crystal; system; theory; remark; result
reaction RuCp2* → Ru(Cp)* + (Cp)* on Al-terminated RuAl(100) precovered with 5.0 C2H5 per nm²; 1.61 nm² of surface per periodic cell; rev-vdW-DF2; "a lower path may have been missed; DFT didn't follow the whole path"; "Ru–C distance in the transition state, breaking bond 2.70 angstrom; rigid-slab imaginary frequency at the first-order saddle point, given as a positive number 12 cm⁻¹; net adsorbate charge at the transition state from Bader analysis -1.39 e; ZPE correction to the forward barrier -0.14 eV"
elementary step Ru(acac)2(CO)2* → Ru(acac)2(CO)* + CO* on Ru(0001) with 23.9 B nm⁻² preadsorbed; 1.59 nm² cell, acac: acetylacetonate; rev-vdW-DF2; "the barrier may be too high, as the path starts above the reactants' lowest state; the saddle has no imaginary mode on a rigid slab; the surface itself rearranges; the search may have missed a lower arrangement of the layer"; "Ru–C distance in the transition state, breaking bond 2.84 angstrom; net adsorbate charge at the transition state from Bader analysis -0.92 e; ZPE correction to the forward barrier -0.03 eV"